Simulation summary

r2SCAN+rVV10 run on clean tungsten (110) surface, reaction Mo(cht)(CO)3 → C10H7MoO3* + H* (by C-H scission; Mo(cht)(CO)3 = tricarbonyl(cycloheptatriene)molybdenum) at a full inhibitor layer of ethanol (bound by EtOH → C2H5O* + ½ H2; 6.7 per nm²), 1.48 nm² cell (remark: an unconfirmed saddle; the inhibitors move aside, over an unknown barrier) finished: reacting C–H bond distance at the saddle point = 1.65 Å, reacting H–W bond distance at the saddle point = 2.24 Å, reacting C–W bond distance at the saddle point = 3.77 Å
r2SCAN+rVV10 run on clean ruthenium (0001) surface, reaction Ru(EtCp)2 → C14H17Ru* + H* (by C-H scission; Ru(EtCp)2 = bis(ethylcyclopentadienyl)ruthenium) at a full inhibitor layer of chlorotrimethylsilane (bound by SiMe3Cl → SiC3H8Cl* + ½ H2; 2.5 per nm²), less one molecule per cell,, 1.57 nm² cell (remark: the inhibitors move aside, over an unknown barrier) finished: reacting C–H bond distance at the saddle point = 1.45 Å, reacting H–Ru bond distance at the saddle point = 1.65 Å, reacting C–Ru bond distance at the saddle point = 2.09 Å